1. splitting of surface-bound TaI5 into adsorbed TaI4 and one iodine adatom on the aluminum-terminated (110) face of Al3Ta precovered with 17.2 hydrogen atoms per square nanometer, 1.4 nm² cell: optB88-vdW//rev-vdW-DF2 (remark: the same calculation in rev-vdW-DF2 missed its lab check on clean surfaces' barriers; the surface itself rearranges; the search may have missed a lower arrangement of the layer; may include a further rebuilding of the surface; any barrier to entering the layer is left out) energy of the transition state relative to the gas-phase reactant -1.99 eV
2. amorphous In-Ga-Zn oxide (In:Ga:Zn = 1:3:6), O atom (bonded to 1 Ga and 3 Zn at 1.89 to 2.33 Å), defect-free, quenched sample 7: r2SCAN with semicore states (remark: such values missed their lab check; a learned potential made the glass) quadrupole coupling C_Q of ¹⁷O 2.44 MHz
3. galena (PbS) in Fm-3m, Zr on Pb's site, with the pure elements as reservoirs: rev-vdW-DF2 with HSE06 band edges (remark: not checked against measurements) formation energy with Fermi level in mid gap -2.75 eV, most stable charge with Fermi level in mid gap 2 e
4. monoclinic ZrO2 in P21/c, C on O's site next to La on Zr's site, charge +3, at a 3-fold site of O, C1 symmetry, local vibrational mode: the 3rd highest of 3: r2SCAN meta-GGA (remark: the structure may be metastable in r2SCAN) share of the mode's kinetic energy (on an O 1.31 Å from the defect's C, the higher in share of 2 such) 0.42, share of the mode's kinetic energy (on an O 1.31 Å from the defect's C, the lower in share of 2 such) 0.41, share of the mode's kinetic energy (on the defect's C) 0.14
5. CH2CH2I on I/Mo(110) at an I precoverage of 5.3 atoms/nm², 1.12 nm² cell: rev-vdW-DF2 (remark: this method missed its lab check on clean surfaces; the layer rearranges into a higher form than its reference, and a lower one may exist; an adsorbed state may be short-lived) change in adsorption energy from the clean surface (positive if weaker) 0.63 eV
6. gaseous NbCl4(OSiMe3), name: tetrachloro(trimethylsiloxo)niobium: binary-encounter-Bethe (BEB) theory on G0W0 levels//ωB97X-D3(BJ) (remark: not checked against measurements) electron-impact ionization rate coefficient (Maxwellian electrons, kT = 2 eV) 5.9e-16 m³/s, electron-impact ionization rate coefficient (Maxwellian electrons, kT = 3 eV) 5.7e-15 m³/s, electron-impact ionization rate coefficient (Maxwellian electrons, kT = 5 eV) 4.1e-14 m³/s, electron-impact ionization rate coefficient (Maxwellian electrons, kT = 10 eV) 2.2e-13 m³/s
7. MoSi2 in I4/mmm, Nb_i diffusion: optB86b-vdW on r2SCAN geometries (remark: not checked against measurements; may not be converged with the cell's size) solution energy at the highest saddle (against bulk Nb) 8.31 eV
8. amorphous Ga-Zn-O with Ga:Zn = 1:1, Zn atom (neighbours O at 1.90, 1.99, 2.01 and 2.07 Å; nearest metal Zn at 2.81 Å; 4.48 Å from the defect) at an O vacancy holding one H (charge 0; as H on metal; the missing O was bonded to 2 Ga and 1 Zn; nearest metals Ga at 1.8 Å, Ga at 1.8 Å, Ga at 3.5 Å, Zn at 3.6 Å and Zn at 3.6 Å): r2SCAN meta-GGA (remark: not checked against measurements; a learned potential made the glass; the isotropic part lacks core polarization; this form is never the stable one in HSE06) isotropic ⁶⁷Zn hyperfine coupling 15.0 MHz, principal ⁶⁷Zn hyperfine value (smallest in size) 14.2 MHz, principal ⁶⁷Zn hyperfine value (middle in size) 14.7 MHz, principal ⁶⁷Zn hyperfine value (largest in size) 16.2 MHz
9. monoclinic HfO2(-111) hydroxylated to 2.3 bridged and 2.3 terminal OH groups/nm², Ir atom (in C10H14IrO4; bonded to 4 O, and to 2 O of the surface) of the adsorbed product of the step O-H* + Ir(acac)3 → O-Ir(acac)2* + Hacac, coverage 0.76 per nm²: HSE06 ΔSCF on r2SCAN+rVV10 geometries (remark: not checked against measurements; the product may have lower forms; less sure for a transition metal in a compound) core-level Ir 4f7/2 binding-energy shift (relative to Ir bonded to 6 O in gaseous Ir(acac)3) 0.21 eV
10. Mo2C in Pbcn, Mo-site vanadium: r2SCAN meta-GGA (remark: not checked against measurements) solution energy (against bulk V and bulk Mo) -0.76 eV
11. reaction Ir(C2H4)2(Cp)* → Ir(C2H4)(Cp)* + C2H4* on Ir(211) precovered with 7.7 CO per nm², 1.82 nm² cell: r2SCAN+rVV10//rev-vdW-DF2 (remark: the same calculation in rev-vdW-DF2 missed its lab check on clean surfaces' barriers; any barrier to entering the layer is left out) energy of the transition state relative to the gas-phase reactant -2.25 eV
12. amorphous Al3O3N network, reaction Al-N + H2 → Al-H + H-N of one molecule with one Al-N bond, at one 1.85 Å bond picked as typical, with the attacked Al bonded to 2 O and 2 N, and the leaving N to 4 Al at angles of 85°, 107° and 125° to the bond: r2SCAN+rVV10 (remark: this method missed its lab check on reaction energies; a learned potential made the glass; other bonds change too; the search is unsure in glasses with a metal; the attacked bond doesn't fully break) reaction energy (from the free gas and the empty glass, negative if favourable) 1.98 eV
13. C on O's site with added H near the interface of amorphous Al2O3 on β-Ga2O3(-201), 0.8 Å into the β-Ga2O3 from interface 1: HSE06 hybrid DFT (remark: one site in one model; not checked against measurements) binding energy (positive if bound) relative to a free H atom (charge 0 before and after) 2.25 eV, binding energy (positive if bound) relative to a free H atom (charge -1 before and after) 3.66 eV, binding energy (positive if bound) relative to a free H atom (Fermi level at the CBM of β-Ga2O3) 3.66 eV
14. splitting of surface-bound AlCl3 into adsorbed AlCl2 and one chlorine adatom on the aluminum-terminated (110) face of Al3Ti precovered with 6.4 iodine atoms per square nanometer, 1.4 nm² cell: harmonic transition-state theory on rev-vdW-DF2 (remark: this method missed its lab check on clean surfaces' barriers; the layer has a lower arrangement that the search missed; the saddle has no imaginary mode on a rigid slab; getting through the layer probably has a higher barrier; the saddle is mainly another motion than the bond's breaking; may be too fast, as any rise to the separated fragments isn't counted) log10 of the reaction probability per collision from the gas (300 °C, if the layer doesn't block it) -10.3
15. cubic BAs in F-43m, C on As's site next to interstitial H, charge 0, C3v symmetry, local vibrational mode: the 7th highest of 9, in a phonon gap: r2SCAN meta-GGA (remark: its lab check passed, but had no case like this) harmonic wavenumber 551 cm-1, harmonic wavenumber (¹³C in place of ¹²C at the defect's C) 549 cm-1
16. Co diffusion along the Σ17 (410)[001] symmetric tilt grain boundary in fcc Cu: DFT (PBEsol) (remark: the same calculation in r2SCAN missed its lab check) activation energy including any defect formation (along [001]) 0.57 eV, activation energy including any defect formation (along [1-40]) 1.38 eV
17. gaseous Zn(EtCp), name: (ethylcyclopentadienyl)zinc: binary-encounter-Bethe (BEB) theory on G0W0 levels//ωB97X-D3(BJ) (remark: not checked against measurements) electron-impact ionization rate coefficient (Maxwellian electrons, kT = 2 eV) 1.1e-15 m³/s, electron-impact ionization rate coefficient (Maxwellian electrons, kT = 3 eV) 6.6e-15 m³/s, electron-impact ionization rate coefficient (Maxwellian electrons, kT = 5 eV) 3.4e-14 m³/s, electron-impact ionization rate coefficient (Maxwellian electrons, kT = 10 eV) 1.6e-13 m³/s
18. the reaction SiH2I2* → SiH2I* + I* on Ru/Si-terminated CsCl-type RuSi(110) precovered with 12.3 O per nm², 0.97 nm² cell: rev-vdW-DF2 (remark: this method missed its lab check on clean surfaces' barriers; the layer has a lower arrangement that the search missed; the surface itself rearranges; counts from the reactant's rearranged layer; the search may have missed a lower arrangement of the layer; may include a further rebuilding of the surface; it binds differently on the clean surface; the clean surface's value is doubtful) energy of the transition state less that on the clean surface, both relative to the gas 2.62 eV
19. alpha-Al2O3, H_i-Hf_Al pair, net spin 0 μB at charge 0 and 1 μB at charge -1: HSE06 hybrid DFT (remark: such values missed their lab check) relaxation energy (charge 0, from the geometry of charge -1) 1.12 eV, Huang Rhys factor (charge 0, from the geometry of charge -1) 14, effective phonon energy (charge 0, along the 0/-1 configuration coordinate) 73 meV, relaxation energy (charge -1, from the geometry of charge 0) 1.10 eV, Huang Rhys factor (charge -1, from the geometry of charge 0) 13, effective phonon energy (charge -1, along the 0/-1 configuration coordinate) 71 meV
20. diamond cubic Si, O_i-F_i pair, net spin 1 μB at charge 0 and 0 μB at charge -1, in a metastable form at charge 0: r2SCAN meta-GGA (remark: one charge is never the lowest (negative U); such energies were too low in their lab check) vertical emission energy if radiative (electron capture at charge 0) 0.34 eV, vertical photoionization energy (hole release from charge 0) 0.44 eV
21. HfF4(100) carrying one additional HfF4 formula unit, reaction Hf(Me2amd)* + F* + H(Me2amd)(g) → Hf(Me2amd)2* + HF(g) (Me2amd = N,N'-dimethylacetamidinate) at the added Hf atom (originally bonded to 6 F), 1.52 nm² cell: HSE06-D3(BJ)//r2SCAN+rVV10 (remark: not checked against measurements) reaction energy of the ligand's uptake -0.11 eV
22. Al3Hf in I4/mmm, free-standing [110] NW (diameter 0.79 nm), D022 structure, 16 atoms per repeat, as Al12Hf4: RPBE on rescaled r2SCAN geometries (remark: this method missed its lab check on elements' work functions; run without spin, though it may be magnetic) work function 3.77 eV
23. the aqueous conversion of [Ni(C10H13N2O8)]⁻ (octahedral, triplet, ligand bound by 2 amine N and 4 carboxyl O, protonated at carboxyl O) to [Ni(C10H13N2O8)(H2O)]⁻ (octahedral, triplet, ligand bound by 2 amine N and 3 carboxyl O, protonated at carboxyl O), balanced by liquid water; ligand, in any protonation state: ethylenediaminetetraacetate: ωB97M-V/SMD//B3LYP-D4 with 12 explicit outer waters and a learned potential's vibrations (remark: not checked against measurements; unsure by about 10 kJ/mol) standard Gibbs energy change at 25 °C 17.0 kJ/mol
24. amorphous InGaZnO4 (cooled at 3 K/ps), Zn atom (bonded to 4 O; 2.49 Å from the defect) at an O vacancy holding two H (charge +2; as one H on metal and a hydroxyl; the missing O was bonded to 2 In and 2 Zn; nearest metals In at 2.1 Å, In at 2.1 Å, Zn at 2.2 Å, Zn at 2.5 Å and Ga at 3.4 Å): HSE06 on r2SCAN geometries (remark: such values missed their lab check; a learned potential made the glass) quadrupole coupling C_Q of ⁶⁷Zn 48.6 MHz
25. splitting of surface-bound MoBr4 into adsorbed MoBr3 and one bromine adatom on the silicon-terminated (110) face of Mo3Si precovered with 14.8 hydrogen atoms per square nanometer, 1.35 nm² cell: optB88-vdW//rev-vdW-DF2 (remark: the same calculation in rev-vdW-DF2 missed its lab check on clean surfaces' barriers; the layer rearranges into a higher form than its reference, and a lower one may exist; an adsorbed state may be short-lived) activation barrier from the adsorbed reactant 0.35 eV
26. wurtzite Al0.67Sc0.33N(0001) film sandwiched between two Pt(111) electrodes under short-circuit boundary conditions, 8 cation planes thick, ordered alloy with zigzag chains of the rarer cation, fcc Pt strained to fit the film, single domain, with 1/3 O added for each outermost cation at its top interface: RPBE on r2SCAN+rVV10 geometries (remark: not checked against measurements; an interface reacted) difference between the polarities in the two interfaces' mean electron barrier (polarized up minus down) -0.55 eV, energy difference between the polarities (polarized up minus down) 0.19 J/m²
27. amorphous Ga-Zn-O with Ga:Zn = 5:1, O atom (neighbours Ga at 1.86 Å (which has 4 O), Ga at 1.89 Å (4 O), Ga at 1.98 Å (4 O); 1.81 Å from the defect) at an O vacancy (charge +2; the missing O was bonded to 3 Ga; nearest metals Ga at 1.8 Å, Ga at 2.4 Å, Ga at 2.6 Å, Ga at 2.9 Å and Ga at 3.3 Å), 1 eV broadening, energy scale calibrated to ZnO's measured peak: LAK with a full core hole on r2SCAN geometries (remark: such values missed their lab check; a learned potential made the glass; includes a lasting rearrangement of the glass) onset of the O K-edge absorption (where the cross-section reaches 0.25 Mb) 532.73 eV, centroid of the O K-edge absorption (over 528 to 548 eV) 538.64 eV, peak energy of the O K-edge absorption (1st of 2 peaks) 533.9 eV, peak energy of the O K-edge absorption (2nd of 2 peaks) 544.6 eV
28. Cu solute at the Σ5 (210)[001] STGB in bcc W, substituting for W, 1.11 solute atoms per nm²: r2SCAN + Landauer transport (remark: this method missed its lab check on pure metals' clean boundaries; may not be converged) specific resistance added to the clean boundary's 0.020 fΩ m², specific resistance 1.44 fΩ m², mean electron reflection probability 55.1 %, Landauer conductance per area 0.3828 ×10¹⁵ S/m²
29. precursor complex in the gas-phase ligand metathesis of WBr5 with SiH3N(CH3)2 yielding W(N(CH3)2)Br4 and SiH3Br, doublet: PW6B95-D3(BJ)//ωB97X-D3(BJ) (remark: not checked against measurements; strong spin-orbit coupling is left out) enthalpy at 298 K relative to the separated reactants -69.0 kJ/mol
30. wurtzite AlN in P63mc, Si on Al's site next to Ti on Al's site, charge -1, spin 3/2, about C1 symmetry, nucleus: Al with 4 N at 1.84 to 1.95 Å, 2.9 Å from the atom with the most spin: PBEsol on HSE06 geometries quadrupole coupling eQVzz/h of ²⁷Al -5.98 MHz, net spin on the atom (in its Voronoi cell) 0.102 electrons
31. rutile TiO2 in P42/mnm, Cr on Ti's site, charge +1, spin 1/2, about C1 symmetry, nucleus: Ti with 6 O at 1.90 to 2.01 Å, 2.94 Å from the atom with the most spin: DD-PBE0 on HSE06 geometries (remark: not checked against measurements) quadrupole coupling eQVzz/h of ⁴⁷Ti -24.7 MHz
32. amorphous In-Zn-O with In:Zn = 1:5, Zn atom (bonded to 4 O; 3.86 Å from the defect) at an O vacancy holding one H (charge -1; as H on metal; the missing O was bonded to 4 Zn; nearest metals Zn at 1.9 Å, Zn at 1.9 Å, Zn at 2.0 Å, Zn at 2.5 Å and In at 3.0 Å): LAK on r2SCAN geometries (remark: such values missed their lab check; a learned potential made the glass; it may ionize in a larger cell; metals trap two of the electrons, and in HSE06 such forms are almost never as stable as charge +1) quadrupole coupling C_Q of ⁶⁷Zn 35.1 MHz